formula & symmetry & theory & result \\
\hline
F2 O1 Te1 & Pnna, no. 52 & r2SCAN+rVV10 & mean Bader basin volume (Te) 17.1 Å³; mean Bader basin volume (O) 14.8 Å³; mean Bader basin volume (F) 14.8 Å³ \\
CaPd2Ga & R-3m & r2SCAN & states at the Fermi level 0.44 per eV per atom \\
ZrAuAl & Pnma & r2SCAN & states at Fermi level with spin-orbit coupling 0.44 per eV per atom \\
Ba1 Bi2 Pd2 & P4/nmm, no. 129 & r2SCAN+rVV10 & density 9.79 g/cm³ \\